First-principles data

ZrNi₄Sb [F4̄3m, cubic] by r2SCAN meta-GGA → density 9.12 g/cm³, cohesive energy 4.80 eV/atom, states at Fermi level 0.18 per eV per atom
KNaO [P1̄, triclinic] by r2SCAN meta-GGA → density 2.36 g/cm³, cohesive energy 2.81 eV/atom
Cu2MnAl Heusler alloy [Fm-3m] by DFT (PBE) → density 6.65 g/cm³, energy above competing phases 67 meV/atom, cohesive energy 3.71 eV/atom, states at Fermi level 0.33 per eV per atom; vs experiment: density 6.55 g/cm³ (bcc, 298 K)
cadmium silicon phosphide [Pmc2₁, orthorhombic] by r2SCAN meta-GGA → density 3.94 g/cm³, cohesive energy 3.36 eV/atom; vs experiment: CdSiP2 (chalcopyrite, I-42d): density 3.97 g/cm³ (pycnometric)
B3P3N8 [P-6] by DFT (PBE) → density 3.33 g/cm³, energy above competing phases 173 meV/atom, cohesive energy 5.61 eV/atom
Hg₃AsS₄F [P6₃mc, hexagonal] by r2SCAN meta-GGA → density 6.17 g/cm³, energy above competing phases 89 meV/atom, cohesive energy 2.32 eV/atom
LiScTiO4 [Pmc21] by r2SCAN meta-GGA → density 3.63 g/cm³, energy above competing phases 43 meV/atom, cohesive energy 6.36 eV/atom
copper(II) nitrate [C2/c, monoclinic] by DFT (PBEsol) → density 2.10 g/cm³